Computed values

At the DFT (r2SCAN) level, the point defect Rh_Al (6-fold site) in theta-Al2O3 (#12) (substituted fraction x = 1/24) shows a substitutional energy of 6.38 eV.